Task: estimate the r2SCAN with spin–orbit coupling result for FrHg3Cl7 [C2/m, No. 12].
Answer: spin-orbit split-off energy 0.094 eV, spin-orbit-induced spin splitting in the valence band 0.00 meV, α (VB spin splitting) 0.00 eV Å, conduction-band spin splitting 0.00 meV and spin-splitting coefficient αCB 0.00 eV Å

Q: What does r2SCAN with spin–orbit coupling give for Li2CdI4 [I-4, No. 82]?
A: The spin-orbit split-off energy is 0.93 eV, the spin-orbit-induced spin splitting in the valence band is 0.00 meV, the conduction-band spin splitting is 0.00 meV and the spin-splitting coefficient αCB is 0.09 eV Å.

Task: estimate the r2SCAN with spin–orbit coupling result for AcAgHg2F8 [I-4m2].
Answer: spin-orbit split-off energy 0.20 eV, spin-orbit-induced spin splitting in the valence band 4 meV and conduction-band spin splitting 0.00 meV

Task: estimate the r2SCAN with spin–orbit coupling result for Cu2CdSiSe4 [I-42m].
Answer: spin-orbit split-off energy 0.11 eV, spin-orbit-induced spin splitting in the valence band 0.00 meV, conduction-band spin splitting 0.00 meV and spin-splitting coefficient αCB 0.10 eV Å

Task: estimate the r2SCAN with spin–orbit coupling result for KLiHgTe2 [I-4m2].
Answer: spin-orbit split-off energy 0.74 eV, spin-orbit-induced spin splitting in the valence band 0.00 meV, α (VB spin splitting) 0.09 eV Å, conduction-band spin splitting 0.00 meV and spin-splitting coefficient αCB 0.29 eV Å

Q: What does r2SCAN with spin–orbit coupling give for Rb2AgRhF6 [Fm-3m, No. 225]?
A: The spin-orbit split-off energy is 0.24 eV, the spin-orbit-induced spin splitting in the valence band is 0.00 meV, the α (VB spin splitting) is 0.00 eV Å, the conduction-band spin splitting is 0.00 meV and the spin-splitting coefficient αCB is 0.00 eV Å.

Q: What does r2SCAN with spin–orbit coupling give for LiScHfS4 [Imma, No. 74]?
A: The spin-orbit split-off energy is 0.12 eV, the spin-orbit-induced spin splitting in the valence band is 0.00 meV, the α (VB spin splitting) is 0.00 eV Å, the conduction-band spin splitting is 0.00 meV and the spin-splitting coefficient αCB is 0.00 eV Å.

Task: estimate the r2SCAN with spin–orbit coupling result for LiAgAl2Te4 [I-4, No. 82].
Answer: spin-orbit split-off energy 0.68 eV, spin-orbit-induced spin splitting in the valence band 6 meV, α (VB spin splitting) 0.23 eV Å and conduction-band spin splitting 0.00 meV